Crystal & Symmetry & Case & Functional & Result \\
\hline
CoAuSn$_2$(01$\bar{1}$1) slab & P$\bar{3}$m1 & no spin & r2SCAN+rVV10 & surface energy σ 1.42 J/m2 \\
lutetium oxychloride(001) slab & P4/nmm & - & r2SCAN+rVV10 & surface energy σ 0.29 J/m2 \\
boron monoselenide & P6$_3$mc & - & r2SCAN+rVV10 & magnetization M 0.00 μB per atom \\
Zr$_2$ON$_2$ & Iba2 & - & r2SCAN & magnetization M 0.00 μB per atom \\